DFT results

According to r²SCAN, from the Fermi surface, Ti₄InN₃ (space group P6₃/mmc) has an average plasma frequency of 1.73 eV.
According to HSE06+D3, of the electrons alone, at long wavelengths, Al₅Sc₃O₁₂ (space group Ia3̄d) has a birefringence δ of 0.000 and a refractive index (RI) of 1.873.
According to r²SCAN, MnFe6Ga3 (space group P21/m) has a maximum on-site magnetic moment of 3.39 Bohr magnetons, a magnetization of 1.71 T, a spin polarization ratio at the Fermi energy (absolute value) of 23 % and an energy of the lowest non-ferromagnetic order relative to the ferromagnetic state of 29 meV per magnetic atom.
At the r²SCAN level, ZnAg₂GeTe₄ (space group I4̄) shows a volumetric mass density of 5.87 g/cc, an energy above the convex hull of competing phases of -11 meV atom⁻¹ and a cohesive energy (E_coh) of 2.74 eV/atom.
According to r²SCAN+DMFT at 600 K, CaNiC₂O₆ (space group R3̄) (double counting: following, kelvin: 600) has a magnetic-ion character at the poorer band edge in DMFT, set to 0 if gapless or if a wide band determines the gap of 50 %.
At the r²SCAN level, PbZn₅La₂ (space group Cmcm) shows a volumetric mass density of 7.67 g/cc, an energy above the convex hull of competing phases of 8 meV atom⁻¹, a cohesive energy (E_coh) of 2.72 eV/atom and a D(E_F) of 0.46 per eV per atom.
At the r²SCAN+U level, CuGd₂O₄ (space group I4/mmm) shows a modulus of rigidity of 70 GPa and an elastic modulus of 182 GPa.
At the r²SCAN+rVV10 level, CuCdAuSiTe4 (space group I-4) shows a magnetic moment per atom of 0.00 μB/atom.